DFT results

With r2SCAN meta-GGA, we obtain for V5B2As [I4/mcm] a colour CIELAB (L*) of 78, a colour CIELAB (a*) of 2, a colour CIELAB (b*) of 2 and a colour CIELAB (C*) of 3.
Calculations on trigonal YMgCu₂Ga₂ [P-3m1] with r2SCAN meta-GGA yield a colour CIELAB (L*) of 74, a colour CIELAB (a*) of 5, a colour CIELAB (b*) of 0.00 and a colour CIELAB (C*) of 5.
Calculations on monoclinic CaLaAu₂ [P2₁/m] with r2SCAN meta-GGA yield a colour CIELAB (L*) of 78, a colour CIELAB (a*) of -1, a colour CIELAB (b*) of 25 and a colour CIELAB (C*) of 25.
With r2SCAN meta-GGA, we obtain for L21 YAg₂In a colour CIELAB (L*) of 81, a colour CIELAB (a*) of -2, a colour CIELAB (b*) of 8 and a colour CIELAB (C*) of 9.